With r2SCAN+rVV10, we obtain for Rh(100) slab, initially bare, with O surface coverage of 20.9 atoms per square nanometre (1.15 nm² cell) (remark: a rebuilt layer, which a real surface needn't reach; from a provisional projection; its electronic state is in doubt; r2SCAN+rVV10's magnetism here may be an artefact; this coverage is unstable against its neighbours, or a lower structure was missed) a mean O-Rh ICOHP (added O bonded to 3 Rh) of -3.67 eV and a mean O-Rh bond order ICOBI (added O bonded to 3 Rh) of 0.53.